Computed values

Task: estimate the DFT-PBEsol result for an atomically thin sheet of HfSn2Te4SSe.
Answer: average nearest-neighbor distance ⟨dNN⟩ 2.729 angstrom, distance between the outermost atomic planes 3.625 angstrom, cell parameter a 3.758 angstrom, b lattice parameter 21.27 angstrom, average distance between S and its 3 nearest neighbours 2.617 angstrom and average distance between Te and its 3 nearest neighbours 2.934 angstrom

Task: estimate the DFT (LDA) result for a trigonal TaMoN2(10-10) slab (#164) (9.9 Å thick layer).
Answer: work function φ 4.56 eV

Task: estimate the DFT-PBEsol result for monoclinic ordered Hg0.25Zn0.75Se (#8).
Answer: average volume per atom 23.9 Å³ per atom

Task: estimate the HSE06@PBE result for a substitutional Mg impurity at the Zn site (site 3 of 3) in tetragonal ordered ZnGe0.25Si0.75N2 (#81) (substitution level 1/8).
Answer: calculated maximum gap around the Fermi energy 4.491 eV and calculated HOMO-LUMO gap 4.491 eV

Q: What does DFT-PBEsol give for tetragonal CdFe2O4 (#141)?
A: The max. atomic spin moment ms is 3.650 μ_B.

Task: estimate the PBE+D3(BJ) result for rhombohedral YInSSe2 (#160).
Answer: average volume per atom 25.5 Å³ per atom

Q: What does rev-vdW-DF2 give for a substitutional Ru impurity at the Fe site in trigonal ScFeGe (#157) (substitution level 1/9)?
A: The electronic DOS in a window of about ±0.4 eV centered on the Fermi energy is 0.923 states/eV per atom, the spin polarisation near the Fermi level is -42.07 %, the M_tot per cell is 13.44 μ_B and the max. atomic spin moment ms is 1.994 μ_B.

Q: What does HSE06@PBE give for a sheet of Zr3PtSeS7?
A: The electron affinity χ is 5.15 eV.

Task: estimate the PET-OMat-S (machine-learned potential) result for trigonal Mg2CdO3 (#164).
Answer: average volume per atom 11.0 Å³ per atom

Q: What does PBE+D3(BJ) give for an atomically thin sheet of tetragonal CuI (3-layer slab)?
A: The ionization potential (IP) is 4.62 eV.
As measured, CuI (F-43m) has an ionisation energy of 6 eV (photoemission threshold).

Q: What does DFT-PBEsol give for a slab model of the (101) surface of CuO (~8 Å thick, outermost O replaced by Se)?
A: The net magnetic moment μ is 0.04 μB/atom.

Q: What does DFT-PBEsol give for a substitutional Cd impurity at the Bi site in cubic CsBi2 (#227) (substitution level 1/16)?
A: The cell parameter a is 9.595 angstrom, the average distance from the dopant site to its 6 nearest neighbors is 3.381 angstrom and the change in average atomic volume is -0.811 %.

Q: What does PET-OMat-S (machine-learned potential) give for a substitutional P impurity at the Se site in hexagonal WVS2Se2 (#187) (substitution level 1/8) (remark: doubtful: it includes the strain energy of another functional's geometry)?
A: The ΔE_sub is 1.22 eV.

Task: estimate the DFT (LDA) result for a substitutional As impurity at the S site in hexagonal TaMoS2Se2 (#187) (substitution level 1/8).
Answer: electronic DOS in a window of about ±0.4 eV centered on the Fermi energy 0.458 states/eV per atom

Task: estimate the DFT-PBEsol result for an atomically thin sheet of TiSSe.
Answer: electronic DOS in a window of about ±0.4 eV centered on the Fermi energy 0.262 states/eV per atom

Q: What does DFT-PBE give for a half-Heusler YPtBi(110) slab (11.9 Å thick layer)?
A: The specific surface energy is 0.99 J/m².

Q: What does r2SCAN+rVV10 give for a substitutional Cr impurity at the Sn site in vacancy-ordered double perovskite Cs2SnCl6 (substitution level 1/4)?
A: The M_tot per cell is 2 μ_B and the max. atomic spin moment ms is 2.094 μ_B.

Task: estimate the DFT-PBEsol result for the neutral Te vacancy (next to 2 In and 4 Li) in tetragonal LiInTe2 (#123) (32 atoms/cell).
Answer: mean radial shift ⟨Δr⟩ of the defect's first neighbours (negative if inward) 0.197 angstrom and largest atomic shift in the host crystal 0.225 angstrom

Task: estimate the DFT (LDA) result for an atomically thin sheet of hexagonal PtSTe (#186) (3-layer slab) (remark: doubtful).
Answer: work function φ 4.55 eV

Q: What does DFT-PBEsol give for a trigonal ordered Cd0.25Zn0.75O(11-20) slab (#156) (4.9 Å thick layer)?
A: The specific surface energy is 0.92 J/m².

Task: estimate the DFT-PBEsol result for a hexagonal GeO2(0001) slab (7.6 Å thick layer).
Answer: calculated VBM–CBM gap 2.81 eV
As measured, bulk GeO2 (hexagonal, quartz type, P3121) has a band gap of 6.6 eV.

Q: What does vdW-DF give for an orthorhombic ordered Hf0.2Zr0.8N(010) slab (#71) (4.5 Å thick layer)?
A: The work function φ is 2.11 eV.

Q: What does PET-OMat-S (machine-learned potential) give for a substitutional As impurity at the Si site in gupeiite (Fe3Si) (substitution level 1/8)?
A: The ΔE_sub is 1.05 eV.

Q: What does DFT-PBEsol give for a rock-salt NbC(001) slab (6.7 Å thick layer) (remark: doubtful: it includes the strain energy of another functional's geometry)?
A: The specific surface energy is 1.65 J/m².
As measured, NbC (Fm-3m) has a mean surface energy of 2.35 J/m².